hybrid DFT (HSE06) predicts that PbZnO2 (lead zinc oxide) (space group Pbca, orthorhombic) has a computed least direct gap of 3.13 eV.
DFT (r2SCAN) predicts that SrLa5BiSe7 (strontium lanthanum bismuth selenide) (space group P1, triclinic) has a computed least direct gap of 1.18 eV.
hybrid DFT (HSE06) predicts that PbBi2Te4 (lead bismuth telluride) (space group C2/c, monoclinic) has a computed least direct gap of 1.51 eV.
hybrid DFT (HSE06) gives CaBeTi2O6 (calcium beryllium titanium oxide) (space group Pmc21, orthorhombic) a computed least direct gap of 4.70 eV.
hybrid DFT (HSE06) gives K6Mg3As4S14 (space group I213, cubic) a computed least direct gap of 2.99 eV, a density of 2.34 g/cm³ and an energy above competing phases of 28 meV/atom.
HSE06+D3 gives CdGa4Sb4Se (space group R3m, rhombohedral) a computed least direct gap of 0.95 eV, a density of 5.74 g/cm³ and an energy above competing phases of 8 meV/atom.
hybrid DFT (HSE06) predicts that SbSe (space group Pbcm, orthorhombic) has a computed least direct gap of 0.73 eV.
hybrid DFT (HSE06) predicts that Sr6CBi2 (space group Fm-3m, cubic) has a computed least direct gap of 0.68 eV.
hybrid DFT (HSE06) predicts that ScTa3O6 (space group P-62m) has a computed least direct gap of 2.13 eV.
DFT (r2SCAN) gives ordered Cd0.5Zn0.5Sb2 (space group P212121, orthorhombic) a computed least direct gap of 0.88 eV.
hybrid DFT (HSE06) predicts that KSbO(OH)4 (space group P4/m, tetragonal) has a computed least direct gap of 4.70 eV.
hybrid DFT (HSE06) gives Ag2MgAl2Se5 (space group P21) a computed least direct gap of 2.70 eV.